Simulation summary

According to r2SCAN, Al₄N₃As in Cm, no. 8 has a mean nearest-neighbour (NN) distance of aluminum for a coordination number of 2 of 1.948 Å.